Within DD-RSH-CAM, a H atom occupying an O lattice site in alpha-BeO (remark: this charge state isn't settled) is found to have a distance from the H atom to its nearest neighbour, Be (charge -3) of 1.36 Å, a displacement of the H atom from the lattice site (charge -3) of 1.41 Å, a distance from the H atom to its nearest neighbour, Be (charge -5) of 1.39 Å and a displacement of the H atom from the lattice site (charge -5) of 1.15 Å.